Computed values

PBEsol gives Cs<sub>2</sub>BiSbO<sub>4</sub> (C2) a total (electronic + ionic) dielectric constant of 11.3. SOGGA11 gives LiSrHfNbO<sub>6</sub> (F-43m) a total (electronic + ionic) dielectric constant of 124.5. PBEsol gives pyrite-type magnesium ditelluride (remark: doubtful) a total (electronic + ionic) dielectric constant of 14.7. PBEsol predicts that YCuGeS<sub>3</sub> (P2<sub>1</sub>/m) (remark: doubtful) has a total (electronic + ionic) dielectric constant of 20.2. PBEsol gives calcium strontium orthosilicate (Cmcm) a total (electronic + ionic) dielectric constant of 17.0. PBEsol predicts that AgNCO (R3m) (at the lattice parameters of NaNCO) has a total (electronic + ionic) dielectric constant of 6.5. Measurements on unstrained Sr2TiO4 (I4/mmm) find a static permittivity of 50. PBEsol predicts that Ruddlesden-Popper strontium orthotitanate (I4/mmm) (uniaxial [110] strain of +1.5%) has a total (electronic + ionic) dielectric constant of 81.3. PBEsol predicts that ThTeF<sub>2</sub> (Pmmn) (remark: doubtful) has a total (electronic + ionic) dielectric constant of 21.4. PBEsol gives Ga<sub>2</sub>SiSe (I-42d) (remark: doubtful) a total (electronic + ionic) dielectric constant of 16.4. GAM predicts that ordered Ga<sub>0.25</sub>Al<sub>0.75</sub>P (Pmm2) has a total (electronic + ionic) dielectric constant of 10.2. PBEsol predicts that cesium hexafluorosilicate (Fm-3m) (at the lattice parameters of Cs<sub>2</sub>GeF<sub>6</sub>) has a total (electronic + ionic) dielectric constant of 6.4. PBEsol predicts that AlH3 (R-3c) (at 10 GPa) has a total (electronic + ionic) dielectric constant of 13.6. PBEsol gives LiHfIrSi (F-43m) a total (electronic + ionic) dielectric constant of 26.2. PBEsol predicts that ordered Na<sub>0.5</sub>Li<sub>0.5</sub>NbS<sub>2</sub> (P-3m1) has a total (electronic + ionic) dielectric constant of 13.6. Experimentally, Ti0.5Si0.5O2 (alloy) has a static permittivity of 23 (sol-gel film calcined at 600 C, 0.5 kHz to 13 MHz, approximate). PBEsol gives titanium orthosilicate (Cmmm) (remark: doubtful) a total (electronic + ionic) dielectric constant of 126.5. r2SCAN predicts that NaBeAs (P6<sub>3</sub>/mmc) (under biaxial strain of +2% in the (10-10) plane, other dimensions fixed) has a total (electronic + ionic) dielectric constant of 11.5.